Q: What does r2SCAN+D3(BJ)-ATM give for Sn₃TiO₈ (C222, #21)?
A: The energy relative to the composition-weighted average of TiO₂ and SnO₂ in their I41/amd forms is 18.14 meV atom⁻¹.

Q: What does BEEF-vdW give for Ti3SnO8 (C222)?
A: The energy relative to the composition-weighted average of TiO₂ and SnO₂ in their I41/amd forms is 18.63 meV atom⁻¹.

Q: What does LAK give for SnTiO₄ (I4̄m2, #119) (remark: doubtful: it includes the strain energy of another functional's geometry)?
A: The energy relative to the composition-weighted average of TiO₂ and SnO₂ in their I41/amd forms is 28.71 meV atom⁻¹.